DFT results

We ran HLE17 on ordered Sn0.5Si0.125Ge0.375 (space group R3m) (+1.5% uniaxial strain along [0001]) and found that its mean density of states in a window of roughly ±0.2 eV centred on EF is 0.110 states/eV per atom.

We ran LDA (VWN) on Ga2CuV (space group P4/mmm) and found that its mean density of states in a window of roughly ±0.2 eV centred on EF is 0.365 states/eV per atom and its average vF is 4.042 10⁵ m/s.

When U3Si (space group I4/mcm) (+0.8% biaxial strain in the (100) plane) is calculated with DFT (r2SCAN), the mean density of states in a window of roughly ±0.2 eV centred on EF is 1.877 states/eV per atom, the E_strained − E_unstrained is 2.320 meV atom⁻¹ and the half-trace of the in-plane stress tensor (compression negative) is 2.377 GPa.

When Ga2Ni2Sr (space group I4/mmm) is calculated with hybrid DFT (HSE06) (remark: doubtful: it relaxed to a cell whose proportions differ from the given one's by over 8%), the mean density of states in a window of roughly ±0.2 eV centred on EF is 0.424 states/eV per atom.